First-principles data

crystal; symmetry; method; result
manganese niobium palladium selenide MnNbPdSe4; Cm, no. 8; r2SCAN meta-GGA; "plasma energy ħω_p 1.78 eV; √⟨v_F²⟩ 2.27 ×10⁵ m/s; λ × ρ0 38.4 ×10⁻¹⁶ Ω m²; minimum plasma frequency 0.91 eV; largest intraband plasma frequency 2.27 eV; resistivity scaling figure of merit ρλ for the best axis 24.6 ×10⁻¹⁶ Ω m²"
vanadium manganese silicide VMn2Si6; C222, no. 21; r2SCAN meta-GGA; "avg. Bader vol. (V) 9.3 Å3; avg. Bader vol. (Mn) 10.5 Å3; avg. Bader vol. (Si) 12.6 Å3"